First-principles data

r²SCAN+rVV10 predicts that the reaction [C4H7O2]* + MoCl5 → Cl* + [C4H7O2]MoCl4* at a full inhibitor layer of butanoic acid (bound by nPrCOOH + OH* → C4H7O2* + H2O; 4.5 per nm²), less one molecule per cell, on amorphous Al2O3 with 7.2 OH per nm² (1.11 nm² cell) (remark: not checked against measurements; one patch of a glass that a learned potential made; the reference layer relaxed to a lower form; the slab has a lower form) has an energy of the adsorbed products relative to the separated reactants of -0.02 eV.